First-principles data

1. VTeSe4 [C2/m]: rVV10 density of states within about 0.2 eV of the Fermi level 0.389 states/eV per atom, spin polarisation near the Fermi level 73.09 %, shear modulus (Hill average) 14.63 GPa, Young's modulus (Hill average) 38.59 GPa, largest spin moment on one atom 1.325 μB, Poisson's ratio (Hill average) 0.319